First-principles data

Calculations on CsLu2F7 [Cmmm] with DFT (r2SCAN) yield an energy separation ΔE to the next valence band of 0.00 eV. With r2SCAN+rVV10, we obtain for CsHgBr [Fmmm] an energy separation ΔE to the next valence band of 1.55 eV. Calculations on YWB4 [Pbam] with DFT (r2SCAN) yield an energy separation ΔE to the next valence band of 0.00 eV. With r2SCAN+rVV10, we obtain for C6H4ClIO [P21/c] an energy separation ΔE to the next valence band of 0.00 eV. With DFT (r2SCAN), we obtain for Ba3TiNb4O15 [P4bm] an energy separation ΔE to the next valence band of 0.00 eV. Calculations on LiErIn2Cl6 [P21/c] with r2SCAN+rVV10 yield an energy separation ΔE to the next valence band of 0.00 eV. With r2SCAN+rVV10, we obtain for Rb2ThI4Cl2 [C2/m] an energy separation ΔE to the next valence band of 0.01 eV. Calculations on SrLaScO4 [I4mm] with DFT (r2SCAN) yield an energy separation ΔE to the next valence band of 0.00 eV. Calculations on Sn3O4 [P42/mbc] with DFT (r2SCAN) yield an energy separation ΔE to the next valence band of 0.00 eV. Calculations on dicopper oxide [I41/amd] with DFT (r2SCAN) yield an energy separation ΔE to the next valence band of 0.00 eV. With DFT (r2SCAN), we obtain for HgAlIO6 [P-31c] an energy separation ΔE to the next valence band of 0.00 eV. With r2SCAN+rVV10, we obtain for BGGS [C2/c] an energy separation ΔE to the next valence band of 0.33 eV. Calculations on C5H5NCl2 [P21/m] with r2SCAN+rVV10 yield an energy separation ΔE to the next valence band of 0.00 eV. With r2SCAN+rVV10, we obtain for RbGaSbH [P3m1] an energy separation ΔE to the next valence band of 0.00 eV. With DFT (r2SCAN), we obtain for La2CrO6 [C2/c] an energy separation ΔE to the next valence band of 0.00 eV. With r2SCAN+rVV10, we obtain for RbLi2Br3 [Immm] an energy separation ΔE to the next valence band of 0.35 eV.